Task: estimate the binary-encounter-Bethe (BEB) theory on Hartree-Fock orbitals with an ωB97M-V threshold result for gaseous HfF2(OH) (name: difluoro(hydroxo)hafnium) (remark: not checked against measurements; Hartree-Fock's electronic state may differ from DFT's).
Answer: total electron-impact ionization cross section at 50 eV 6.30 Å², total electron-impact ionization cross section at 70 eV 7.13 Å², total electron-impact ionization cross section at 100 eV 7.40 Å², total electron-impact ionization cross section at 200 eV 6.53 Å², total electron-impact ionization cross section at 500 eV 4.19 Å² and total electron-impact ionization cross section at 1000 eV 2.64 Å²

Task: estimate the r²SCAN+rVV10 result for one sodium atom on an unsupported, defect-free monolayer of 1H-MoSe2 (at the transition state for passing through).
Answer: deformation energy of the sheet 5.73 eV